Simulation summary

Task: estimate the DFT (r2SCAN) result for monoclinic HfS8Zr3 [C2/m].
Answer: theoretical density 4.821 g/cm3, mean nearest-neighbour distance 2.607 Å, lattice constant a 14.99 Å, b-axis lattice constant 4.353 Å, cell length c 7.585 Å and conventional unit cell angle β 99.55 deg

Q: What does DFT-PBE give for orthorhombic NbO8SiZr2 [Cmmm]?
A: The theoretical density is 5.194 g/cm3, the mean nearest-neighbour distance is 1.918 Å, the lattice constant a is 6.636 Å, the b-axis lattice constant is 6.657 Å, the cell length c is 6.244 Å and the mean distance d_avg of the 6 nearest atoms from the Nb site is 2.066 Å.

Q: What does DFT-PBEsol give for trigonal ClFeNiSb [P3m1]?
A: The theoretical density is 6.769 g/cm3, the mean nearest-neighbour distance is 2.442 Å, the lattice constant a is 3.346 Å, the cell length c is 6.878 Å and the mean distance d_avg of the 6 nearest atoms from the Cl site is 2.614 Å.

Q: What does DFT-PBEsol give for tetragonal Ba2NbO6Zr [P4/mmm]?
A: The theoretical density is 6.506 g/cm3, the mean nearest-neighbour distance is 2.223 Å, the lattice constant a is 4.134 Å, the cell length c is 8.286 Å and the mean distance d_avg of the 12 nearest atoms from the Ba site is 2.925 Å.

Q: What does DFT (r2SCAN) give for Y3InN4 [C2/m] (C2/m order with 46% unlike pairs)?
A: The theoretical density is 6.383 g/cm3, the mean nearest-neighbour distance is 2.397 Å, the lattice constant a is 11.89 Å, the b-axis lattice constant is 6.831 Å, the cell length c is 5.945 Å and the conventional unit cell angle β is 109.5 deg.

Task: estimate the DFT-PBE result for tetragonal Ge2Mg2SeTe3 [P4/mmm].
Answer: theoretical density 5.296 g/cm3, mean nearest-neighbour distance 2.875 Å, lattice constant a 4.182 Å, cell length c 11.76 Å and mean distance d_avg of the 6 nearest atoms from the Mg site 2.951 Å

Task: estimate the PBE+D3(BJ) result for Ba2AuInCl8 [P4mm].
Answer: theoretical density 4.153 g/cm3, mean nearest-neighbour distance 2.719 Å, lattice constant a 5.012 Å, cell length c 13.85 Å and mean distance d_avg of the 5 nearest atoms from the In site 2.525 Å

Task: estimate the DFT-PBEsol result for monoclinic GePd3PtSi3 [Pm].
Answer: theoretical density 9.315 g/cm3, mean nearest-neighbour distance 2.440 Å, lattice constant a 5.591 Å, b-axis lattice constant 3.527 Å, cell length c 6.069 Å and conventional unit cell angle β 90.17 deg

Q: What does DFT-PBE give for DyPtBi [F-43m] (+1% biaxial strain in the (001) plane)?
A: The theoretical density is 11.95 g/cm3, the mean nearest-neighbour distance is 2.946 Å, the shortest bond length from Dy to its first coordination sphere is 2.946 Å and the longest center-to-vertex distance in the Dy coordination polyhedron is 2.946 Å.

Q: What does DFT-PBEsol give for rhombohedral GeSeSr4Te4 [R3m]?
A: The theoretical density is 5.104 g/cm3, the mean nearest-neighbour distance is 3.168 Å, the lattice constant a is 4.537 Å, the cell length c is 55.44 Å and the mean distance d_avg of the 6 nearest atoms from the Sr site is 3.258 Å.

Task: estimate the DFT-PBEsol result for cubic caesium antimonide [Fm-3m] (uniaxial strain ∥ [110]: +1.2%).
Answer: theoretical density 4.653 g/cm3, mean nearest-neighbour distance 3.913 Å, shortest bond length from Sb to its first coordination sphere 3.913 Å, longest center-to-vertex distance in the Sb coordination polyhedron 3.932 Å and mean ε_trans -0.377 %
Measurements on unstrained Cs3Sb (cubic, Fm-3m) find a density of 4.4 g/cm³.

Task: estimate the DFT (LDA) result for orthorhombic AsCs2INi [Ima2].
Answer: theoretical density 5.017 g/cm3, mean nearest-neighbour distance 2.808 Å, lattice constant a 6.381 Å, b-axis lattice constant 14.38 Å, cell length c 7.595 Å and mean distance d_avg of the 2 nearest atoms from the Ni site 2.249 Å

Task: estimate the rev-vdW-DF2 result for orthorhombic MoO6Re [Amm2].
Answer: theoretical density 6.276 g/cm3, mean nearest-neighbour distance 1.811 Å, lattice constant a 3.765 Å, b-axis lattice constant 3.775 Å, cell length c 14.08 Å and mean distance d_avg of the 5 nearest atoms from the Re site 1.870 Å

Task: estimate the r²SCAN+D3(BJ) result for trigonal Al3As8B5 [P3m1].
Answer: theoretical density 4.546 g/cm3, mean nearest-neighbour distance 2.124 Å, lattice constant a 3.413 Å, cell length c 26.59 Å and average distance from the As site to its first coordination shell 2.250 Å

Task: estimate the DFT-PBEsol result for rock-salt CaSe [Fm-3m].
Answer: theoretical density 3.894 g/cm3, mean nearest-neighbour distance 2.939 Å, lattice constant a 5.878 Å and mean distance d_avg of the 6 nearest atoms from the Ca site 2.939 Å
In experiments on it, the density is 3.8 g/cm³ (cubic, 298 K) and a = 5.92 Å (cF8).

Q: What does DFT-PBEsol give for InGaAlSb3 [P3m1]?
A: The theoretical density is 5.193 g/cm3, the mean nearest-neighbour distance is 2.681 Å, the lattice constant a is 4.427 Å, the cell length c is 10.87 Å and the mean distance d_avg of the 4 nearest atoms from the Sb site is 2.714 Å.